Computed values

[RPBE//rev-vdW-DF2] dissociation of adsorbed HCOOH to adsorbed COOH and H on Rh(111) with 1.9 preadsorbed acetylacetonate ligands per nm², 1.57 nm² cell, acac: acetylacetonate (remark: the clean surface's value is doubtful; the clean surface's cell may differ in width): transition-state energy relative to that on the clean surface, both referenced to the gas phase = 0.24 eV
[RPBE//rev-vdW-DF2] the reaction MoF5* + Al* → MoF4* + AlF* on Mo(110) precovered with 14.3 Al per nm², 1.12 nm² cell (remark: the clean surface's value is doubtful): transition-state energy relative to that on the clean surface, both referenced to the gas phase = 0.85 eV
[RPBE//rev-vdW-DF2] reaction H2O* → OH* + H* on Si-terminated IrSi(011) (axes b < a < c) precovered with 5.1 OH per nm², slab area 1.57 × 10⁻¹⁴ cm² per cell (remark: it binds differently on the clean surface): transition-state energy relative to that on the clean surface, both referenced to the gas phase = 1.00 eV
[r2SCAN+rVV10//rev-vdW-DF2] reaction Al(CH3)2Cl* → Al(CH3)2* + Cl* on Al-terminated θ-CuAl2(001) precovered with 8.2 Cl per nm², slab area 1.46 × 10⁻¹⁴ cm² per cell (remark: the same calculation in rev-vdW-DF2 missed its lab check on clean surfaces' barriers; the surface itself rearranges; the layer rearranges into a higher form than its reference, and a lower one may exist; only an estimate, as no saddle converged; it binds differently on the clean surface): transition-state energy relative to that on the clean surface, both referenced to the gas phase = 2.04 eV
[rev-vdW-DF2] SiH2I2* → SiHI2* + H* on the Si-terminated tetragonal WSi2(112) surface with 4.8 CH3/nm² preadsorbed, slab area 1.24 × 10⁻¹⁴ cm² per cell (remark: this method missed its lab check on clean surfaces' barriers; the surface itself rearranges; the layer rearranges into a higher form than its reference, and a lower one may exist; it binds differently on the clean surface): transition-state energy relative to that on the clean surface, both referenced to the gas phase = 1.22 eV
[RPBE//rev-vdW-DF2] SiH2Cl2(ad) → SiH2Cl(ad) + Cl(ad) on NiSi(111) (Ni/Si-terminated) with dmap precoverage 1.9 nm⁻², 1.54 nm² cell, dmap: 1-dimethylamino-2-propoxide (remark: the layer has a lower arrangement that the search missed; the barrier may be too high, as the path starts above the reactants' lowest state; only an estimate, as no saddle converged; the clean surface's cell may differ in width; the clean surface's value is doubtful; it binds differently on the clean surface): transition-state energy relative to that on the clean surface, both referenced to the gas phase = 0.90 eV
[RPBE//rev-vdW-DF2] SiH3N(CH3)2* → SiH2N(CH3)2* + H* on Cl-precovered, Si-terminated Mo3Si(110) (8.9 Cl/nm²), slab area 1.35 × 10⁻¹⁴ cm² per cell (remark: the layer rearranges into a higher form than its reference, and a lower one may exist; it binds differently on the clean surface): transition-state energy relative to that on the clean surface, both referenced to the gas phase = 3.95 eV
[r2SCAN+rVV10//rev-vdW-DF2] dissociation of adsorbed AlH3(N(CH3)3) into adsorbed AlH3 and adsorbed N(CH3)3 on Ru(0001) with 11.8 F nm⁻² preadsorbed, slab area 1.02 × 10⁻¹⁴ cm² per cell (remark: the same calculation in rev-vdW-DF2 missed its lab check on clean surfaces' barriers; only an estimate, as no saddle converged; the clean surface's value is doubtful): transition-state energy relative to that on the clean surface, both referenced to the gas phase = 1.86 eV
[RPBE//rev-vdW-DF2] the reaction Ir(CH2CHCH2)3* → Ir(CH2CHCH2)2* + CH2CHCH2* on Ir(211) precovered with 7.7 CO per nm², 1.82 nm² cell: transition-state energy relative to that on the clean surface, both referenced to the gas phase = 4.90 eV
[optB88-vdW//rev-vdW-DF2] reaction OH* → H* + O* on Al/Rh-terminated RhAl(110) precovered with 5.9 Al(CH3) per nm², slab area 1.01 × 10⁻¹⁴ cm² per cell (remark: the same calculation in rev-vdW-DF2 missed its lab check on clean surfaces' barriers; the layer rearranges into a higher form than its reference, and a lower one may exist; only an estimate, as no saddle converged): transition-state energy relative to that on the clean surface, both referenced to the gas phase = 0.86 eV
[optB88-vdW//rev-vdW-DF2] the reaction Ni(iPr-amd)2* → Ni(iPr-amd)* + iPr-amd* on Al/Ni-terminated NiAl(110) precovered with 2.4 CH3 per nm², 1.64 nm² cell, iPr-amd: N,N'-diisopropylacetamidinate (remark: the same calculation in rev-vdW-DF2 missed its lab check on clean surfaces' barriers; the clean surface was searched harder than the layer; only an estimate, as no saddle converged; it binds differently on the clean surface): transition-state energy relative to that on the clean surface, both referenced to the gas phase = 0.05 eV
[RPBE//rev-vdW-DF2] adsorbed MoBr4 reacting with adsorbed Si to give adsorbed MoBr3 plus adsorbed SiBr on the Si-terminated (112) surface of tetragonal MoSi2 precovered with 16.9 Si per nm², slab area 1.24 × 10⁻¹⁴ cm² per cell (remark: the layer has a lower arrangement that the search missed; the surface itself rearranges; the layer rearranges into a lower form than its reference; the clean surface's value is doubtful): transition-state energy relative to that on the clean surface, both referenced to the gas phase = -0.55 eV
[rev-vdW-DF2] reaction RhCl(CO)* → RhCl* + CO* on Si-terminated MnP-type RhSi(011) (axes b < a < c) precovered with 3.8 Cl per nm², slab area 1.58 × 10⁻¹⁴ cm² per cell (remark: this method missed its lab check on clean surfaces' barriers; the barrier may be too high, as the path starts above the reactants' lowest state; the saddle has no imaginary mode on a rigid slab; the clean surface was searched harder than the layer): transition-state energy relative to that on the clean surface, both referenced to the gas phase = 0.22 eV
[optB88-vdW//rev-vdW-DF2] the reaction Pt(CH3)3(Cp)* → Pt(CH3)3* + (Cp)* on Si-terminated PtSi(011) (axes b < a < c) precovered with 5.7 Cl per nm², 1.58 nm² cell (remark: the same calculation in rev-vdW-DF2 missed its lab check on clean surfaces' barriers; the surface itself rearranges; the layer rearranges into a higher form than its reference, and a lower one may exist; the clean surface's value is doubtful; DFT didn't follow the whole path; it binds differently on the clean surface): transition-state energy relative to that on the clean surface, both referenced to the gas phase = 0.59 eV
[RPBE//rev-vdW-DF2] the reaction Ru(tmm)(CO)3* → Ru(CH2C(CH)CH2)(CO)3* + H* on Al-terminated RuAl(100) precovered with 22.3 Ru per nm², 1.61 nm² cell, tmm: trimethylenemethane (remark: the program warned about an electronic state; the search may have missed a lower arrangement of the layer; it binds differently on the clean surface): transition-state energy relative to that on the clean surface, both referenced to the gas phase = -3.61 eV
[r2SCAN+rVV10//rev-vdW-DF2] the reaction SiH2Cl2* → SiHCl2* + H* on Si-terminated CoSi2(111) precovered with 4.0 (Cp) per nm², 1.49 nm² cell (remark: the same calculation in rev-vdW-DF2 missed its lab check on clean surfaces' barriers; the layer has a lower arrangement that the search missed; the layer rearranges into a higher form than its reference, and a lower one may exist; the clean surface's cell may differ in width; the clean surface's value is doubtful): transition-state energy relative to that on the clean surface, both referenced to the gas phase = 0.77 eV
[optB88-vdW//rev-vdW-DF2] reaction CO* → C* + O* on Si-terminated TaSi2(10-12) precovered with 5.9 O per nm², slab area 1.53 × 10⁻¹⁴ cm² per cell (remark: the same calculation in rev-vdW-DF2 missed its lab check on clean surfaces' barriers; the barrier may be too high, as the path starts above the reactants' lowest state; the surface itself rearranges): transition-state energy relative to that on the clean surface, both referenced to the gas phase = 0.29 eV
[rev-vdW-DF2] reaction Ni(CH2CHCH2)(Cp)* → Ni(cyclo[CCHCHCHCH])(CH2CHCH2)* + H* on Ni-terminated δ-Ni2Si(100) (axes b < a < c) precovered with 4.8 I per nm², slab area 1.05 × 10⁻¹⁴ cm² per cell (remark: this method missed its lab check on clean surfaces' barriers; the layer rearranges into a higher form than its reference, and a lower one may exist; it binds differently on the clean surface): transition-state energy relative to that on the clean surface, both referenced to the gas phase = 2.49 eV